With HSE06 with spin-orbit coupling, we obtain for BaBi₂Ca₂ (P-3m1) a HSE06+SOC band gap of 1.18 eV, a VB-edge spin splitting Δv from HSE06 of 0.000 meV, an αR (VBM, HSE06) of 0.00 eV Å, a HSE06 spin splitting at the conduction band minimum of 0.000 meV, an αR (CBM, HSE06) of 0.00 eV Å and a valence-band-edge valley splitting calculated with HSE06 of 0.000 meV.